We ran PBE+D4 on lithium hydride (110) (Fm-3m, No. 225) (slab thickness = 12.6 Å) and found that its E_surf is 0.9 J/m2.